Computed values

triclinic BaSr5As3 in P-1; r2SCAN (remark: the magnetic order is undecided); net magnetization 0.15 μ_B/atom
rhombohedral AuRuO2 in R-3m; r2SCAN; net magnetization 0.25 μ_B/atom
monoclinic HfRu2Te6 in Pc; r²SCAN+rVV10; net magnetization 0.00 μ_B/atom
LaAlZrO5 in P21/c; r2SCAN; net magnetization 0.00 μ_B/atom